DFT results

FeNiB2(010) in Amm2, 4.3 Å film by DFT-PBEsol -> density of states within about 0.2 eV of the Fermi level 0.762 states/eV per atom, spin polarisation near the Fermi level -27.41 %, largest spin moment on one atom 1.878 μB
VZn3(111) in Pm-3m, 4.3 Å film by LDA (VWN) -> density of states within about 0.2 eV of the Fermi level 1.174 states/eV per atom
orthorhombic NiGe in Pnma by DFT-PBEsol -> density of states within about 0.2 eV of the Fermi level 0.273 states/eV per atom
tetragonal FeTe in P4/nmm, two-dimensional crystal, 2 layers by rev-vdW-DF2 -> density of states within about 0.2 eV of the Fermi level 0.674 states/eV per atom, spin polarisation near the Fermi level 11.11 %, largest spin moment on one atom 1.992 μB
NbTa2O6 in P-3m1 by DFT-PBE -> density of states within about 0.2 eV of the Fermi level 0.553 states/eV per atom
TiCoSi(001) in Pnma, 10.2 Å film by DFT-r2SCAN -> density of states within about 0.2 eV of the Fermi level 0.958 states/eV per atom
RuCo3Ni2(110) in Pmmm, 6.1 Å film by DFT-PBEsol -> density of states within about 0.2 eV of the Fermi level 1.439 states/eV per atom, spin polarisation near the Fermi level -24.64 %, largest spin moment on one atom 1.690 μB
YbBiSb(010) in Amm2, 9.1 Å film by DFT-r2SCAN (remark: doubtful) -> density of states within about 0.2 eV of the Fermi level 0.867 states/eV per atom
Ge2SiC(100) in Pmn21, 7.7 Å film by DFT (LDA) -> density of states within about 0.2 eV of the Fermi level 0.292 states/eV per atom
Al, film with its surfaces parallel to the (001) planes, about 10 Å thick, with In for the outermost Al by PBEsol+SOC -> density of states within about 0.2 eV of the Fermi level 0.431 states/eV per atom
W2GeSi3 in P4mm, (110) surface, 6.9 Å film by DFT-r2SCAN (remark: doubtful) -> density of states within about 0.2 eV of the Fermi level 0.590 states/eV per atom
HgIn, (11-20) film, about 7 Å thick, with Pb for the outermost Hg by DFT-PBEsol (remark: doubtful) -> density of states within about 0.2 eV of the Fermi level 0.426 states/eV per atom
NbMoS4 in Cm, two-dimensional crystal, 1 layer by DFT-PBE -> density of states within about 0.2 eV of the Fermi level 0.486 states/eV per atom
MnFePdNi(100) in Ama2, 4.3 Å film by DFT-PBE -> density of states within about 0.2 eV of the Fermi level 0.995 states/eV per atom, spin polarisation near the Fermi level -61.84 %, largest spin moment on one atom 3.846 μB
ordered Ta0.5Nb0.5As0.5P0.5 in Imm2 by DFT-PBE -> density of states within about 0.2 eV of the Fermi level 0.152 states/eV per atom, mean Fermi velocity 3.473 10⁵ m/s
VWMoSi6 in Fmm2, (100) surface, 9.1 Å film by DFT-PBE -> density of states within about 0.2 eV of the Fermi level 0.685 states/eV per atom
body-centered cubic Ta(001), 8.2 Å film by rVV10 -> density of states within about 0.2 eV of the Fermi level 0.796 states/eV per atom
RuCoSi2 in P21, (100) surface, 9.2 Å film by DFT-PBE -> density of states within about 0.2 eV of the Fermi level 0.500 states/eV per atom, largest spin moment on one atom 0.001 μB
AlB2-type HfB2(11-20), 10.9 Å film by optB88-vdW -> density of states within about 0.2 eV of the Fermi level 0.428 states/eV per atom
Rh3Si2, film with its surfaces parallel to the (0001) planes, about 10 Å thick, with Co for the outermost Rh by DFT (LDA) -> density of states within about 0.2 eV of the Fermi level 0.766 states/eV per atom, largest spin moment on one atom 0.000 μB
β-LiAl(110), 11.2 Å film by DFT-PBE -> density of states within about 0.2 eV of the Fermi level 0.243 states/eV per atom
InAlPSb in R3m by RPBE -> density of states within about 0.2 eV of the Fermi level 0.052 states/eV per atom
CoAl, film with its surfaces parallel to the (110) planes, about 8 Å thick, with Pt for the outermost Al by DFT-PBE -> density of states within about 0.2 eV of the Fermi level 1.254 states/eV per atom, spin polarisation near the Fermi level -67.23 %, largest spin moment on one atom 1.874 μB
FeNiSe2(11-20) in P-3m1, 5.4 Å film by DFT-r2SCAN (remark: doubtful) -> density of states within about 0.2 eV of the Fermi level 1.072 states/eV per atom